Simulation summary

unpassivated monoclinic HfO₂(1̄11) surface, reaction HfCp(NMe2)3 → Hf(C5H5)(NMe2)2* + NMe2* (dissociative adsorption), 1.31 nm² supercell | r²SCAN+rVV10 (remark: the saddle covers only a later part of the step; the saddle may be that of another motion) | TS distance between the Hf and O atoms that become bonded: 2.01 angstrom | TS distance between the N and Hf atoms that become bonded: 2.16 angstrom | transition-state interatomic distance of the Hf–N bond broken in the reaction: 3.28 angstrom | lower bound on the imaginary vibrational wavenumber of the transition state: 34 cm⁻¹